Simulation summary

At the DFT (PBEsol) level, the orthorhombic C4Hf5N(010) surface in Immm, orthorhombic (thickness t = 4.6 Å) shows a DOS within ~0.2 eV of EF of 0.263 states/eV per atom.
At the BEEF-vdW level, the (10-11) surface of Ti2Au2C in R-3m (10.5 Å film) (remark: doubtful: it includes the strain energy of another functional's geometry) shows a surface energy σ of 1.57 J/m2.
At the PBEsol+DMFT level, orthorhombic Co3In2Ni3 in Fmmm, orthorhombic shows a largest persistent d-electron local moment in the paramagnet of 1.169 μB, a maximum equal-time d-shell moment of 1.669 μB and a m*/m_band of 3.324.
At the SCAN level, Pb substituting for Sn in D019 Ti3Sn in P63/mmc (1 in 6) shows a DOS within ~0.4 eV of EF of 1.137 states/eV per atom.
According to r²SCAN+D3(BJ), the trigonal Cs2S3TeY2(11-20) surface in P3m1, trigonal (thickness t = 6.2 Å) has a VBM depth below vacuum of 3.82 eV.
According to HSE03, Au substituting for Co in HfFeCo4 in F-43m (1 in 16) has a largest atomic spin magnetic moment of 3.295 μB.
At the r2SCAN meta-GGA level, W substituting for Hf in HfNbNiGe2 in C2/m (1 in 6) (remark: doubtful: the average over energy may be far from the value at the Fermi level itself, and can even change the other way) shows a DOS within ~0.4 eV of EF of 0.460 states/eV per atom.
According to r2SCAN meta-GGA, the neutral carbon interstitial (C_i) in tetragonal CoNi2Sb in P4/mmm, tetragonal (32-atom cell, chemical potentials of the pure elements) has an E_f of 0.40 eV.